r²SCAN+rVV10 gives AgNaKCl3 (No. 11) an electron density of states mass of 0.63 m_e, an effective density of conduction states at 300 K of 1.3e+19 per cm³, a distance to the next conduction band of 2.28 eV, a hole mass of 3.7 m_e, a hole density of states mass of 6.0 m_e and an effective density of valence states at 300 K of 3.7e+20 per cm³.
r²SCAN+rVV10 gives C13H16N2O6 (No. 2) an electron density of states mass of 11 m_e, an effective density of conduction states at 300 K of 8.6e+20 per cm³, a distance to the next conduction band of 0.03 eV, a hole density of states mass of 15 m_e, an effective density of valence states at 300 K of 1.4e+21 per cm³ and a distance to the next valence band of 0.16 eV.
r²SCAN+rVV10 predicts that 1T-zirconium(IV) sulfide has an electron density of states mass of 2.1 m_e, an effective density of conduction states at 300 K of 7.7e+19 per cm³, a distance to the next conduction band of 2.15 eV, a hole mass of 0.81 m_e, a hole density of states mass of 2.9 m_e and an effective density of valence states at 300 K of 1.2e+20 per cm³.
r2SCAN predicts that CeOF2 (P4/mmm) has an electron density of states mass of 32 m_e, an effective density of conduction states at 300 K of 4.5e+21 per cm³, a distance to the next conduction band of 0.00 eV, a hole mass of 1.3 m_e, a hole density of states mass of 4.1 m_e and an effective density of valence states at 300 K of 2.1e+20 per cm³.
r2SCAN predicts that cesium magnesium phosphate (No. 14) has an electron density of states mass of 0.46 m_e, an effective density of conduction states at 300 K of 7.9e+18 per cm³, a distance to the next conduction band of 1.24 eV, a hole mass of 8.0 m_e, a hole density of states mass of 8.9 m_e and an effective density of valence states at 300 K of 6.7e+20 per cm³.
r²SCAN+rVV10 gives PuAgBr4 (No. 12) an electron density of states mass of 22 m_e, an effective density of conduction states at 300 K of 2.6e+21 per cm³, a distance to the next conduction band of its spin of 0.12 eV, a hole density of states mass of 28 m_e, an effective density of valence states at 300 K of 3.7e+21 per cm³ and a distance to the next valence band of its spin of 0.07 eV.
r²SCAN+rVV10 predicts that Cu2BaP2Se6 (No. 2) has an electron density of states mass of 1.1 m_e, an effective density of conduction states at 300 K of 2.8e+19 per cm³, a distance to the next conduction band of 0.61 eV, a hole mass of 2.0 m_e, a hole density of states mass of 3.9 m_e and an effective density of valence states at 300 K of 1.9e+20 per cm³.
r2SCAN predicts that TaBa2TlO6 (No. 87) has an electron density of states mass of 0.57 m_e, an effective density of conduction states at 300 K of 1.1e+19 per cm³, a distance to the next conduction band of 2.01 eV, a hole mass of 0.91 m_e, a hole density of states mass of 9.6 m_e and an effective density of valence states at 300 K of 7.4e+20 per cm³.
r2SCAN predicts that Na2YMoO4(PO4) (Ibca) has an electron density of states mass of 5.4 m_e, an effective density of conduction states at 300 K of 3.2e+20 per cm³, a distance to the next conduction band of 0.00 eV, a hole mass of 14 m_e, a hole density of states mass of 12 m_e and an effective density of valence states at 300 K of 1e+21 per cm³.
r²SCAN+rVV10 predicts that YbKFr2Cl6 (No. 225) has an electron density of states mass of 7.7 m_e, an effective density of conduction states at 300 K of 5.4e+20 per cm³, a distance to the next conduction band of its spin of 4.73 eV, a distance to the conduction bottom of the other spin of 4.82 eV, a hole mass of 6.0 m_e and a hole density of states mass of 4.2 m_e.
r2SCAN gives silver gallium oxide (No. 33) an electron density of states mass of 0.25 m_e, an effective density of conduction states at 300 K of 3.1e+18 per cm³, a distance to the next conduction band of 3.77 eV, a hole mass of 6.4 m_e, a hole density of states mass of 20 m_e and an effective density of valence states at 300 K of 2.2e+21 per cm³.
r2SCAN gives calcium monophosphide (No. 189) an electron density of states mass of 0.86 m_e, an effective density of conduction states at 300 K of 2e+19 per cm³, a distance to the next conduction band of 0.26 eV, a hole mass of 0.54 m_e, a hole density of states mass of 0.86 m_e and an effective density of valence states at 300 K of 2e+19 per cm³.
r²SCAN+rVV10 predicts that C5H13Cl3N2Zn (No. 4) has an electron density of states mass of 1.2 m_e, an effective density of conduction states at 300 K of 3.2e+19 per cm³, a distance to the next conduction band of 0.67 eV, a hole mass of 7.9 m_e, a hole density of states mass of 7.3 m_e and an effective density of valence states at 300 K of 5e+20 per cm³.
r²SCAN+rVV10 gives ThAlTlS4 (No. 11) an electron density of states mass of 1.9 m_e, an effective density of conduction states at 300 K of 6.4e+19 per cm³, a distance to the next conduction band of 0.19 eV, a hole mass of 0.76 m_e, a hole density of states mass of 1.6 m_e and an effective density of valence states at 300 K of 4.9e+19 per cm³.
r²SCAN+rVV10 predicts that La3AuSiSe7 (P63) has an electron density of states mass of 1.3 m_e, an effective density of conduction states at 300 K of 3.9e+19 per cm³, a distance to the next conduction band of 0.40 eV, a hole mass of 1.3 m_e, a hole density of states mass of 2.2 m_e and an effective density of valence states at 300 K of 8.2e+19 per cm³.
r2SCAN gives PtAgF6 (No. 2) an electron density of states mass of 12 m_e, an effective density of conduction states at 300 K of 1.1e+21 per cm³, a distance to the next conduction band of its spin of 0.01 eV, a distance to the conduction bottom of the other spin of 2.33 eV, a hole mass of 3.2 m_e and a hole density of states mass of 3.1 m_e.
r2SCAN gives UPt3Rb2S6 (No. 69) an electron density of states mass of 2.8 m_e, an effective density of conduction states at 300 K of 1.2e+20 per cm³, a distance to the next conduction band of its spin of 0.08 eV, a distance to the conduction bottom of the other spin of 0.64 eV, a hole mass of 6.7 m_e and a hole density of states mass of 2.8 m_e.
r2SCAN predicts that AlIn2NaF6 (No. 225) has an electron density of states mass of 1.1 m_e, an effective density of conduction states at 300 K of 3e+19 per cm³, a distance to the next conduction band of 1.10 eV, a hole mass of 2.4 m_e, a hole density of states mass of 6.2 m_e and an effective density of valence states at 300 K of 3.9e+20 per cm³.
r2SCAN gives Li4IrO5 (P-1) an electron density of states mass of 13 m_e, an effective density of conduction states at 300 K of 1.2e+21 per cm³, a distance to the next conduction band of its spin of 0.00 eV, a hole mass of 11 m_e, a hole density of states mass of 7.7 m_e and an effective density of valence states at 300 K of 5.3e+20 per cm³.
r2SCAN predicts that ReP2O7 (No. 4) has an electron density of states mass of 4.6 m_e, an effective density of conduction states at 300 K of 2.5e+20 per cm³, a distance to the next conduction band of its spin of 0.03 eV, a hole mass of 8.7 m_e, a hole density of states mass of 7.8 m_e and an effective density of valence states at 300 K of 5.5e+20 per cm³.
r2SCAN gives NaLi3TiS4 (P-43m) an electron density of states mass of 8.0 m_e, an effective density of conduction states at 300 K of 5.6e+20 per cm³, a distance to the next conduction band of 0.00 eV, a hole mass of 1.9 m_e, a hole density of states mass of 4.8 m_e and an effective density of valence states at 300 K of 2.7e+20 per cm³.
r²SCAN+rVV10 predicts that AcGaSe2 (P21/m) has an electron density of states mass of 0.77 m_e, an effective density of conduction states at 300 K of 1.7e+19 per cm³, a distance to the next conduction band of 0.24 eV, a hole mass of 0.72 m_e, a hole density of states mass of 2.4 m_e and an effective density of valence states at 300 K of 9.3e+19 per cm³.
r2SCAN gives BaAl4O7 (Pnma) an electron density of states mass of 0.43 m_e, an effective density of conduction states at 300 K of 7.1e+18 per cm³, a distance to the next conduction band of 1.02 eV, a hole mass of 1.9 m_e, a hole density of states mass of 8.1 m_e and an effective density of valence states at 300 K of 5.7e+20 per cm³.
r2SCAN predicts that YAuO2 (R-3m) has an electron density of states mass of 1.1 m_e, an effective density of conduction states at 300 K of 3e+19 per cm³, a distance to the next conduction band of 1.76 eV, a hole mass of 1.0 m_e, a hole density of states mass of 5.7 m_e and an effective density of valence states at 300 K of 3.4e+20 per cm³.
r²SCAN+rVV10 predicts that C6H4N6O8Pb3 (No. 15) has an electron density of states mass of 1.5 m_e, an effective density of conduction states at 300 K of 4.5e+19 per cm³, a distance to the next conduction band of 0.23 eV, a hole mass of 7.8 m_e, a hole density of states mass of 10 m_e and an effective density of valence states at 300 K of 8e+20 per cm³.
r²SCAN+U predicts that BaCoSbO5 (C2/c) has an electron density of states mass of 7.2 m_e, an effective density of conduction states at 300 K of 4.9e+20 per cm³, a distance to the next conduction band of its spin of 0.00 eV, a hole mass of 3.3 m_e, a hole density of states mass of 4.4 m_e and an effective density of valence states at 300 K of 2.3e+20 per cm³.
r²SCAN+rVV10 gives Fr5CuO2Te (P4/mmm) an electron density of states mass of 0.43 m_e, an effective density of conduction states at 300 K of 7.1e+18 per cm³, a distance to the next conduction band of 1.21 eV, a hole mass of 2.5 m_e, a hole density of states mass of 10 m_e and an effective density of valence states at 300 K of 8e+20 per cm³.
r2SCAN gives CdCu2GeTe2S2 (No. 42) an electron density of states mass of 0.22 m_e, an effective density of conduction states at 300 K of 2.6e+18 per cm³, a distance to the next conduction band of 1.44 eV, a hole mass of 0.52 m_e, a hole density of states mass of 1.1 m_e and an effective density of valence states at 300 K of 2.9e+19 per cm³.
r²SCAN+rVV10 predicts that PrSCl (No. 14) has an electron density of states mass of 1.2 m_e, an effective density of conduction states at 300 K of 3.1e+19 per cm³, a distance to the next conduction band of 0.07 eV, a hole mass of 1.1 m_e, a hole density of states mass of 4.6 m_e and an effective density of valence states at 300 K of 2.5e+20 per cm³.
r2SCAN gives AlIn2P3 (No. 119) an electron density of states mass of 0.16 m_e, an effective density of conduction states at 300 K of 1.6e+18 per cm³, a distance to the next conduction band of 0.37 eV, a hole mass of 0.45 m_e, a hole density of states mass of 1.0 m_e and an effective density of valence states at 300 K of 2.6e+19 per cm³.
r²SCAN+U predicts that WYSrBaO6 (No. 3) has an electron density of states mass of 1.2 m_e, an effective density of conduction states at 300 K of 3.4e+19 per cm³, a distance to the next conduction band of its spin of 0.02 eV, a distance to the conduction bottom of the other spin of 0.43 eV, a hole mass of 3.8 m_e and a hole density of states mass of 4.8 m_e.
r²SCAN+rVV10 gives PdKCl3 (No. 12) an electron density of states mass of 4.7 m_e, an effective density of conduction states at 300 K of 2.5e+20 per cm³, a distance to the next conduction band of 0.22 eV, a hole mass of 8.7 m_e, a hole density of states mass of 10 m_e and an effective density of valence states at 300 K of 8.4e+20 per cm³.